First-principles data

[GGA-PBEsol] Ru₂Ga₃ (I4/mmm, No. 139) (remark: doubtful): density of states within about 0.2 eV of the Fermi energy = 0.411 states/eV per atom
[LDA] Rh₂Ni₃ (Immm, No. 71): density of states within about 0.2 eV of the Fermi energy = 2.119 states/eV per atom, largest on-site spin moment = 0.000 μB
[MACE-MPA-0 (machine-learned potential)] SrMgHfPt2 (F222): cell volume per atom = 23 Å^3/atom
[GGA-PBEsol] CrAu₄ (C2/m, No. 12), +3% biaxial strain in the (001) plane: net magnetic moment μ = 0.0 μB per atom